Computed values

crystal  symmetry  case  theory  remark  result  experiment
Al6GaP4As3  R3m  +0.8% biaxial strain in the (0001) plane  HSE  -  calculated direct gap E_g,dir 2.578 eV; strain energy per atom 1.543 meV/atom; average in-plane stress (tensile positive) 1.490 GPa  -
SnGa2Rh2  No. 164  -  GGA-PBEsol  -  DOS within ~0.2 eV of E_F 0.543 states/eV per atom; isotropic shear modulus μ (Hill approximation) 38.57 GPa; VRH-averaged elastic modulus E 105.8 GPa; c11 194.6 GPa; c12 86.72 GPa; c13 106.0 GPa  -
V2CrIr9  P4/mmm  -  r²SCAN  -  mean atomic volume 14 Å³ per atom  -
IrOs2  No. 12  -  optB88-vdW  -  calculated band-gap energy 0.0 eV  -
AgSbS2  P4mm  -  PBEsol+D3(BJ)  without LO-TO splitting  highest Γ-point phonon frequency 280 cm⁻¹  -
CaAg2Br4  No. 12  -  vdW-DF  -  mean atomic volume 33 Å³ per atom  -
GaAlTe3  No. 25  -  r²SCAN  -  mean atomic volume 33 Å³ per atom  -
Zr2ScAs  No. 63  -  r²SCAN  -  θ_D from elastic constants 359.4 K  -
AlPtWRu  No. 216  -  PET-OMat-S (machine-learned potential)  -  c11 185.3 GPa; c12 253.5 GPa; c44 84.01 GPa  -
Zr5N4  No. 87  -  MACE-MPA-0 (machine-learned potential)  -  mean atomic volume 14 Å³ per atom  -
CdAg3  Cmcm  -  PET-OMAD-S (machine-learned potential)  -  mean atomic volume 17 Å³ per atom  -
ordered CoGa0.8Al0.2  No. 123  -  GGA-PBEsol  -  mean atomic volume 11 Å³ per atom  -
Pb3Si2O7  R-3c  -  GGA-PBEsol  without LO-TO splitting  highest Γ-point phonon frequency 953 cm⁻¹  -
ScCaRaSbO6  No. 216  -  MVS  -  calculated band-gap energy 4.8 eV  -
Cu8Co  No. 139  -  r²SCAN  -  magnetic moment 0.2 Bohr magnetons per atom  -
VMgO3  No. 63  -  PBEsol+SOC  -  highest spin moment of any atom 0.990 μB; maximum magnitude of the site-projected orbital moment 0.013 μB  -
Cu2NCl  No. 187  -  rev-vdW-DF2  -  cell parameter a 3.447 Å; c 18.47 Å; density 4.627 g/cm³; mean NN distance 2.030 Å  -
MgBa2F6  No. 139  -  TASK  -  average electron effective mass 0.71 m0  -
CIN  No. 160  4 GPa  r²SCAN+D3(BJ)  doubtful  average electron effective mass 0.79 m0  -
C13H10N4S5  C2  -  HSE06+D3(BJ)  -  calculated band-gap energy 1.2 eV  -
beta-diniobium carbide  -  +3.38% shear, axes [11-20] and [1-100]  r²SCAN  -  DOS within ~0.2 eV of E_F 0.403 states/eV per atom; strain energy per atom 6.024 meV/atom; shear stress component 4.021 GPa  -
PbBeN2  No. 122  -  GGA-PBEsol  without LO-TO splitting  highest Γ-point phonon frequency 636 cm⁻¹  -
LaAgRb2Cl6  No. 225  -  GGA-PBEsol  -  density 3.354 g/cm³; mean NN distance 2.892 Å; cell parameter a 10.77 Å; mean Rb-site bond distance (CN = 12) 3.807 Å  -
silica  No. 12  -  HSE  -  calculated band-gap energy 7.3 eV  SiO2 (phase not stated): band gap 9.0 eV (indirect)
ZnCuP2O7  No. 12  -  GGA-PBEsol  not the ground state  magnetic moment 0.1 Bohr magnetons per atom  -
ordered LaP0.2Sb0.8  No. 139  -  GAM  -  formation enthalpy -0.9 eV per atom  -
Ru2Fe  No. 139  -  GGA-PBEsol  -  density 11.41 g/cm³; mean NN distance 2.555 Å; cell parameter a 2.644 Å; c 10.75 Å; mean Ru-site bond distance (CN = 12) 2.619 Å  -
Sn2Ta2S7Se  No. 156  +1.5% shear, axes [11-20] and [1-100]  r²SCAN  -  DOS within ~0.4 eV of E_F 0.302 states/eV per atom  -
MoSnS2Se2  No. 164  -  LDA  doubtful: it includes the strain energy of another functional's geometry  formation enthalpy -0.4 eV per atom  -
Co5PtPd2  No. 65  -  PET-OMat-S (machine-learned potential)  -  mean atomic volume 13 Å³ per atom  -
RhScSi  No. 62  -  HSE  -  DOS within ~0.4 eV of E_F 0.248 states/eV per atom  -
CF5NS2  P-1  at 1.5 GPa  HSE06+D3  -  calculated band-gap energy 4.7 eV  -